compound  method  remark  result
W adatom (single) on W(110), top layer W_3Cr in composition  PBEsol  not checked against measurements; the added element's arrangement is assumed  hopping diffusion barrier in the easiest direction 1.559 eV
a single W adatom on one layer of pseudomorphic Ru on Mo(110)  RPBE  not checked against measurements; probably depends on the cell's size; the added element's arrangement is assumed  hopping diffusion barrier in the easiest direction 0.687 eV; barrier for exchange with a surface atom 0.430 eV
a single Ga adatom on Pd(100)  PBEsol  the same calculation in r2SCAN+rVV10 missed its lab check on barriers  hopping diffusion barrier in the easiest direction 0.966 eV; barrier for exchange with a surface atom 0.801 eV
single chromium atom on the (110) face of rhodium  r2SCAN+rVV10  this method missed its lab check on barriers; the slab's magnetism may be an artefact  hopping diffusion barrier in the easiest direction 0.258 eV; hopping diffusion barrier in the second easiest direction 1.163 eV; barrier for exchange with a surface atom 0.574 eV
Mg/TaC(100) (single adatom, bare surface)  RPBE  the same calculation in r2SCAN+rVV10 missed its lab check on barriers  hopping diffusion barrier in the easiest direction 0.187 eV
a single C adatom on Os(0001)  RPBE  the same calculation in r2SCAN+rVV10 missed its lab check on barriers  hopping diffusion barrier in the easiest direction 0.845 eV
Pd/TiN(111) (Ti-terminated, clean), single adatom  rev-vdW-DF2  the same calculation in r2SCAN+rVV10 missed its lab check on barriers; the program warned about an electronic state  hopping diffusion barrier in the easiest direction 0.152 eV
N/MgO(100) (single adatom, bare surface)  HSE06//r2SCAN+rVV10  the same calculation in r2SCAN+rVV10 missed its lab check on barriers; assumes that the spin changes freely along the path  hopping diffusion barrier in the easiest direction 0.862 eV
single Mg atom adsorbed on monolayer MoTe$_2$  PBEsol  the same calculation in r2SCAN+rVV10 missed its lab check on barriers  hopping diffusion barrier in the easiest direction 0.093 eV
single antimony atom on the (110) face of tantalum  r2SCAN+rVV10  this method missed its lab check on barriers  hopping diffusion barrier in the easiest direction 0.466 eV
single-atom Ir on H-saturated diamond(111) (one H per top-layer C)  PBEsol  the same calculation in r2SCAN+rVV10 missed its lab check on barriers; it has partly or wholly broken a bond of the surface  hopping diffusion barrier in the easiest direction 1.034 eV
Zn/m-HfO$_2$($\bar{1}$11) (single adatom, clean surface)  rev-vdW-DF2  the same calculation in r2SCAN+rVV10 missed its lab check on barriers; the search for paths was incomplete  hopping diffusion barrier in the easiest direction 0.095 eV; hopping diffusion barrier in the second easiest direction 0.133 eV
single magnesium atom on the (100) face of silver  RPBE  the same calculation in r2SCAN+rVV10 missed its lab check on barriers  hopping diffusion barrier in the easiest direction 0.347 eV; barrier for exchange with a surface atom 0.320 eV
a single Mo adatom on monolayer 1T-ZrS2  PBEsol  the same calculation in r2SCAN+rVV10 missed its lab check on barriers; assumes that the spin changes freely along the path  hopping diffusion barrier in the easiest direction 1.612 eV
Ag/RuO$_2$(110) (single adatom, bare surface)  RPBE  the same calculation in r2SCAN+rVV10 missed its lab check on barriers; the search for paths was incomplete; the slab's magnetism may be an artefact  hopping diffusion barrier in the easiest direction 0.079 eV; hopping diffusion barrier in the second easiest direction 0.312 eV
single magnesium atom on the (110) face of copper  RPBE  the same calculation in r2SCAN+rVV10 missed its lab check on barriers  hopping diffusion barrier in the easiest direction 0.126 eV; hopping diffusion barrier in the second easiest direction 0.724 eV; barrier for exchange with a surface atom 0.205 eV
single fluorine atom on the (100) face of platinum  PBEsol  the same calculation in r2SCAN+rVV10 missed its lab check on barriers  hopping diffusion barrier in the easiest direction 0.203 eV
a single Y adatom on Ru(10-10)  r2SCAN+rVV10  this method missed its lab check on barriers; the slab's magnetism may be an artefact  hopping diffusion barrier in the easiest direction 0.074 eV
isolated Mo adatom on Al(111) with 25% Ti in the top layer  r2SCAN+rVV10  not checked against measurements; the added element's arrangement is assumed  hopping diffusion barrier in the easiest direction 0.385 eV
single iridium adatom supported on monolayer SnS$_2$ in the 1T phase  HSE06//r2SCAN+rVV10  the same calculation in r2SCAN+rVV10 missed its lab check on barriers  hopping diffusion barrier in the easiest direction 2.347 eV
single aluminum atom on the (110) face of niobium  PBEsol  the same calculation in r2SCAN+rVV10 missed its lab check on barriers  hopping diffusion barrier in the easiest direction 0.300 eV
lone magnesium adatom on bare cubic-phase TaN(100) with a distorted structure  r2SCAN+rVV10  this method missed its lab check on barriers; the slab's magnetism may be an artefact; a soft, vacancy-free slab, unlike the real crystal  hopping diffusion barrier in the easiest direction 0.379 eV; hopping diffusion barrier in the second easiest direction 0.460 eV
single Ni adatom on clean Si(100)-p(2×2) with buckled dimers  rev-vdW-DF2  the same calculation in r2SCAN+rVV10 missed its lab check on barriers; the adatom is metastable, as it's lower once it enters or rearranges the surface; it may sink or react before it hops; it lies within the top layers, so is no ordinary adatom  hopping diffusion barrier in the easiest direction 0.560 eV
a single Pt adatom on bare Ge(100), with buckled dimers (p(2×2))  HSE06//r2SCAN+rVV10  the same calculation in r2SCAN+rVV10 missed its lab check on barriers; the adatom is metastable, as it's lower once it enters or rearranges the surface; it may sink or react before it hops  hopping diffusion barrier in the easiest direction 0.490 eV; hopping diffusion barrier in the second easiest direction 0.677 eV
Ti/InAs(110) (single adatom, bare surface)  r2SCAN+rVV10  this method missed its lab check on barriers; the adatom is metastable, as it's lower once it enters or rearranges the surface; it may sink or react before it hops; it lies within the top layers, so is no ordinary adatom; functionals disagree on its spin  hopping diffusion barrier in the easiest direction 1.478 eV
a single Ir adatom on Ti(0001) under 3% of biaxial compression  PBEsol  not checked against measurements; a lower site may have been missed; probably depends on the cell's size; the program warned about an electronic state; the clean slab's structure differs between functionals  hopping diffusion barrier in the easiest direction 0.338 eV
a single Ge adatom on Zn(0001)  PBEsol  the same calculation in r2SCAN+rVV10 missed its lab check on barriers  hopping diffusion barrier in the easiest direction 0.109 eV
single tin atom on the (100) face of nickel  RPBE  the same calculation in r2SCAN+rVV10 missed its lab check on barriers  hopping diffusion barrier in the easiest direction 0.447 eV
a single Si adatom on Fe(100)  r2SCAN+rVV10  this method missed its lab check on barriers  hopping diffusion barrier in the easiest direction 1.312 eV; barrier for exchange with a surface atom 1.160 eV
a single Al adatom on Mg(0001)  RPBE  the same calculation in r2SCAN+rVV10 missed its lab check on barriers  hopping diffusion barrier in the easiest direction 0.009 eV; barrier for exchange with a surface atom 0.463 eV
a single V adatom on Au(111)  r2SCAN+rVV10  this method missed its lab check on barriers  hopping diffusion barrier in the easiest direction 0.031 eV; barrier for exchange with a surface atom 0.519 eV
Mg/AlN(10$\bar{1}$0) (single adatom, bare surface)  HSE06//r2SCAN+rVV10  the same calculation in r2SCAN+rVV10 missed its lab check on barriers  hopping diffusion barrier in the easiest direction 0.224 eV; hopping diffusion barrier in the second easiest direction 0.876 eV